Calculated properties

| formula | system | method | remark | result |
|---|---|---|---|---|
| amorphous (ZrO₂)₀.₇₅(BaO)₀.₂₅ | - | r2SCAN+rVV10 | a learned potential made the glass | dens. 5.40 g/cm³ |
| amorphous (SiO₂)₀.₅₇₉(MgO)₀.₃₂₈(Al₂O₃)₀.₀₉₃ | - | r2SCAN+rVV10 | a learned potential made the glass | clamped-ion relative permittivity 2.47; static dielectric constant 6.47 |
| amorphous Al93Ba7 oxide | - | r2SCAN with HSE06's shift | a learned potential made the glass | theoretical Tauc gap energy E_T 5.540 eV; n at 633 nm 1.681 |
| amorphous Al76Zr18Si6 oxide | - | r2SCAN+rVV10 | a learned potential made the glass | clamped-ion relative permittivity 3.12; static dielectric constant 10.0 |
| amorphous Ge23As18Se41Te18 | - | r2SCAN+rVV10 | a learned potential made the glass | harmonic vibrational heat capacity per unit mass at 500 K 0.286 J/g·K; harmonic vibrational heat capacity per unit mass at 600 K 0.288 J/g·K |
| amorphous (La₂O₃)₀.₄₂₉(ZrO₂)₀.₅₇₁ | - | r2SCAN+rVV10 | a learned potential made the glass | average BEC of La 4.19 e; average BEC of O -2.63 e; average BEC of Zr 4.92 e |
| amorphous (SiO₂)₀.₇₃₃(TiO₂)₀.₂₂(Al₂O₃)₀.₀₄₇ | - | r2SCAN+rVV10 | a learned potential made the glass | harmonic vibrational heat capacity per unit mass at 100 K 0.263 J/g·K; harmonic vibrational heat capacity per unit mass at 150 K 0.410 J/g·K; harmonic vibrational heat capacity per unit mass at 200 K 0.533 J/g·K; harmonic vibrational heat capacity per unit mass at 250 K 0.635 J/g·K; harmonic vibrational heat capacity per unit mass at 300 K 0.720 J/g·K; harmonic vibrational heat capacity per unit mass at 400 K 0.847 J/g·K |
| amorphous Hf₁₆.₆₇Si₁₆.₆₇O₆₆.₆₇ (at.%) | C interstitial defect | HSE06 | this method failed its lab check; a learned potential made the glass | σ of ε(+2/0) − E_VBM over sites 0.46 eV; σ of ε(0/-2) − E_VBM over sites 0.28 eV; σ of ε(-1/-3) − E_VBM over sites 0.32 eV; σ of ε(+2/-1) − E_VBM over sites 0.23 eV; σ of ε(0/-3) − E_VBM over sites 0.22 eV |